First-principles data

Formula; Symmetry; System; Theory; Remark; E − E_ZB [meV atom⁻¹]
ZnSe; P4/nmm; -; PBE+D3(BJ); -; 166.8
wurtzite GaAs; P6_3mc; -; rSCAN; -; 10.60
rock-salt CdS; -; starting from the halite prototype; DFT (PBE); doubtful: it includes the strain energy of another functional's geometry; 135.9
GaP; R-3m; -; DFT (PBE); -; 129.4